First-principles data

compound  symmetry  functional  result
CoRh3Zn2  P4/mmm, #123  DFT (r2SCAN)  heat of formation -0.29 eV/atom
Y4FeB14  P4/mnc, #128  DFT (r2SCAN)  number of 4d electrons per yttrium atom in filled states 1.9; occupied Y 4d band center relative to the Fermi level -3.79 eV; number of 3d electrons per iron atom in filled states 6.8; occupied Fe 3d band center relative to the Fermi level -2.03 eV; number of 2p electrons per boron atom in filled states 2.5; occupied B 2p band center relative to the Fermi level -4.62 eV
ScHfSi4  Amm2, #38  DFT (r2SCAN)  bulk modulus B 111 GPa
Au8Al2Si  Immm, #71  hybrid DFT (HSE06)  calculated bandgap 0.00 eV
vacancy-ordered double perovskite Cs2RuBr6  -  r2SCAN+rVV10  absolute value of eQV_zz/h at the ruthenium nucleus 229 MHz; position of the highest-frequency peak in the ruthenium NQR spectrum 68.7 MHz; EFG V_zz (Br) 38.2 ×10²¹ V/m²; Br quadrupolar asymmetry parameter η_Q 0.26; absolute value of eQV_zz/h at the bromine nucleus 285 MHz; position of the highest-frequency peak in the bromine NQR spectrum 144 MHz
BiSn2Te3  Immm  r2SCAN+rVV10  V/N 32.0 Å^3/atom
TiCu2Zn3  P63/mmc, #194  DFT (r2SCAN)  ħω_p 4.34 eV; root mean square (RMS) electron velocity on the Fermi surface 4.78 ×10⁵ m/s; product of resistivity and mean free path 14.1 ×10⁻¹⁶ Ω m²; plasma frequency along the direction where it is lowest 4.08 eV; largest principal plasma frequency 4.82 eV; electrical resistivity times electron mean free path (ρ·λ) for transport along the best axis 11.6 ×10⁻¹⁶ Ω m²
SrPdAu  C2/m, #12  DFT (r2SCAN)  absolute value of eQV_zz/h at the palladium nucleus 59.9 MHz; position of the highest-frequency peak in the palladium NQR spectrum 17.3 MHz
La3Cu4  Cmcm, #63  DFT (r2SCAN)  nearest-neighbour spacing d(Cu–Cu) 2.49 Å; La–Cu nearest-neighbor distance 3.02 Å
Pu(TeO3)2  P21/c  DFT (r2SCAN)  E above hull 6 meV atom⁻¹; cohesive energy per atom 4.65 eV/atom; density 7.18 g cm⁻³; ΔE_f with SOC -1.896 eV/atom
Na8CmSi6O18  R-3m, #166  hybrid DFT (HSE06)  calculated bandgap 1.41 eV
BaY4Te6  Cmcm, #63  r2SCAN+rVV10  V/N 32.7 Å^3/atom
EuMg2  P63/mmc  DFT (r2SCAN)  ħω_p 2.34 eV; root mean square (RMS) electron velocity on the Fermi surface 3.09 ×10⁵ m/s; product of resistivity and mean free path 29.9 ×10⁻¹⁶ Ω m²; plasma frequency along the direction where it is lowest 2.07 eV; largest principal plasma frequency 2.47 eV; electrical resistivity times electron mean free path (ρ·λ) for transport along the best axis 26.9 ×10⁻¹⁶ Ω m²
CrMnCo2  P4/mmm, #123  DFT (r2SCAN)  bare intraband plasma frequency ħω_p 3.73 eV; minimum unscreened plasma energy over polarizations 3.66 eV; lowest bulk plasmon energy 15.85 eV; solar absorptance of an opaque sample 41 %; daylight transmittance of a 10 nm film 17 %; width of the photon-energy range with hyperbolic dispersion 0.00 eV
LaGaSn  P3m1, #156  DFT (r2SCAN)  number of 4p electrons per gallium atom in filled states 2.1; occupied Ga 4p band center relative to the Fermi level -3.08 eV; number of 5s electrons per tin atom in filled states 1.2; occupied Sn 5s band center relative to the Fermi level -7.95 eV; number of 5p electrons per tin atom in filled states 2.7; occupied Sn 5p band center relative to the Fermi level -2.87 eV
HfNiAs  Pnma  DFT (r2SCAN)  number of 4p electrons per arsenic atom in filled states 3.8; occupied As 4p band center relative to the Fermi level -5.23 eV